We ran r²SCAN on hexagonal GaN (P6_3mc) (wurtzite structure, in shear on (10-10) along [0001], other stresses relaxed) and found that its lowest vibrational frequency of a small supercell strained 21% in shear (rigid translations removed, imaginary shown as negative) is 2.54 THz and its lowest vibrational frequency of a small supercell strained 31.5% in shear (rigid translations removed, imaginary shown as negative) is 1.27 THz.

When isolated Ru atom on defective free-standing ML 1H-WSe2 (one V_Se, upper Se sublayer) (where it lands from above) is calculated with r2SCAN+rVV10, the QB(Ru) is -0.05 e, the Hirshfeld magnetic moment of Ru is 1.77 μ_B, the net magnetic moment (spin) is 2 μ_B and the shortest Ru–W distance d_min is 2.61 Å.

When a Ga atom (bonded to 4 O; 3.52 Å from the defect) at interstitial H (charge -1; as a hydroxyl; nearest metals Zn at 2.4 Å, Ga at 2.4 Å, Ga at 2.5 Å, In at 2.7 Å and Zn at 2.7 Å) in amorphous InGaZnO4 quenched at 270 K/ps is calculated with LAK on r2SCAN geometries (remark: such values missed their lab check; a learned potential made the glass; the structure isn't a minimum in HSE06; it may ionize in a larger cell; metals trap two of the electrons, and in HSE06 such forms are almost never as stable as charge +1), the ⁷¹Ga quadrupole coupling C_Q (eQV_zz/h) is 9.8 MHz.

When atomic O adsorbed on bare bixbyite Y2O3(111) (coverage 0.52 per nm²) is calculated with ωB97M-V//r2SCAN+rVV10 (remark: not checked against measurements), the E_ads (negative for stable adsorption) is -2.83 eV and the E(adsorbate/surface) − E(surface) − ½E(O2) is -0.16 eV.

When on W(110), the step W(CH3C(CH2)(CH3)N)(a) → W(a) + CH3C(CH2)(CH3)N(a) is calculated with optB88-vdW//rev-vdW-DF2 (remark: the same calculation in rev-vdW-DF2 missed its lab check; the saddle is mainly another motion than the bond's breaking), the energy barrier for the surface reaction from the adsorbed initial state is 0.16 eV.

We ran rev-vdW-DF2//r2SCAN+rVV10 on the reaction C-H* + RuO4 → C-(RuO4·H)* at a full inhibitor layer of butyltrihydroxysilane (bound by Si(nBu)(OH)3 → SiC4H11O3* + H*; 2.8 per nm²) on methylated amorphous SiO2 as a model for SiOCH, with 2.8 Si–CH3 nm⁻² and 1.4 OH nm⁻² (1.45 nm² cell) (remark: not checked against measurements; an unconfirmed saddle; one patch of a glass that a learned potential made; the slab may have a lower form) and found that its apparent barrier (transition state vs. separated reactants) is 1.08 eV, its barrier height measured from the adsorbed state is 1.50 eV and its inhibitor-induced shift in transition-state energy (inhibited minus uninhibited surface, each at its best site) is 0.25 eV.

We ran HSE06 on r2SCAN+rVV10 geometries on polar orthorhombic (Pca21) ZrO2 with Gd on 6.25% of the cation sites and Nb on 6.25% of the cation sites (stress-free, one quasi-random Zr28Gd2Nb2O64 cell, uniform polarization reversal with oxygen crossing the cation planes, through Pbcm) (remark: 4f levels left out) and found that its calculated VBM–CBM gap (at the transition state) is 4.8 eV.

We ran CCSD(T)//ωB97X-D3(BJ) on the gas-phase dissociation SiMeBr3 → SiBr3 + CH3 (remark: not checked against measurements) and found that its bond dissociation energy D_0 is 3.85 eV.

We ran ωB97M-V/SMD//B3LYP-D4 with no outer waters and a literature proton hydration energy on the reaction of [SiF(OH)3] with H2O in water to give [SiF(OH)4]⁻ and H⁺ (remark: this method missed its lab check; the method's mean absolute error on like measurements is 4.1 log units) and found that its negative base-10 logarithm of the acid dissociation constant at 25 °C is 9.1 and its standard reaction Gibbs energy at 25 °C is 51.9 kJ mol⁻¹.

When SiCl4/(2×2)-O/Ru(0001) with a quarter monolayer of hcp-site O (coverage 0.99 per nm², intact) is calculated with RPA@PBEsol//r2SCAN+rVV10 (remark: not checked against measurements; at best metastable, as a reacted form is lower in r2SCAN+rVV10), the E_ads (negative for stable adsorption) is -0.55 eV.

We ran ωB97M-V without VV10//ωB97X-D3(BJ) on gaseous Ta(NMe2)2 (name: bis(dimethylamido)tantalum) and found that its electric dipole moment is 0.68 D.

When a Ga atom (bonded to 4 O at 1.84 to 1.87 Å) in amorphous oxide with a metal composition of In:Ga:Zn = 2:1:1 (defect-free, quenched sample 7) is calculated with r2SCAN with semicore states (remark: such values missed their lab check; a learned potential made the glass), the ⁷¹Ga quadrupole coupling C_Q (eQV_zz/h) is 5.9 MHz.

When the reaction OH(surface) + HF(g) → F(surface) + H2O(g) on a-HfO2 (initially 6.7 OH/nm²) with 0.8 OH/nm² replaced by F (1.20 nm² cell) is calculated with r2SCAN+rVV10 (remark: not checked against measurements; one patch of a glass that a learned potential made), the mean ΔE_rxn from zero up to this coverage is -0.75 eV.

We ran PBE0-D3(BJ)/SMD//B3LYP-D4 on H2F3⁻ attack on a SiF3-OSi(OH)3 cluster representing SiO2 with Si–O bond rupture in aqueous medium (3 further explicit waters, etchant at 1 mol/L, associative path) (remark: this method missed its lab check) and found that its G(TS4) − G(separated reactants) for Si–O cleavage with H transfer at 25 °C is -16.3 kJ mol⁻¹ and its free energy of the product complex with respect to the isolated reactants at 25 °C is -51.3 kJ mol⁻¹.

We ran ωB97M-V//ωB97X-D3(BJ) on the gas-phase ligand-exchange reaction Ti(CH3)Cl3 + Si2H6 → TiH(CH3)Cl2 + SiH3SiH2Cl (remark: not checked against measurements) and found that its ΔHr(T = 298 K) is 97.0 kJ mol⁻¹, its Gibbs free energy of the products relative to the reactants at 100 °C and 1 bar is 84.9 kJ mol⁻¹, its Gibbs free energy of the products relative to the reactants at 200 °C and 1 bar is 81.9 kJ mol⁻¹, its Gibbs free energy of the products relative to the reactants at 300 °C and 1 bar is 78.9 kJ mol⁻¹ and its Gibbs free energy of the products relative to the reactants at 400 °C and 1 bar is 75.9 kJ mol⁻¹.

We ran PBE0-D3(BJ)/SMD//B3LYP-D4 with 12 explicit outer waters on the ligand substitution [Bi(H2O)8]³⁺ + HO2⁻ → [Bi(H2O2)(OH)(H2O)4]²⁺ + 3 H2O in water (ligand, in any protonation state: peroxide) (remark: the same calculation in ωB97M-V/SMD missed its lab check; the method's mean absolute error on like measurements is 2.2 log units) and found that its log stability constant (log₁₀ K) at 25 °C is 8.0.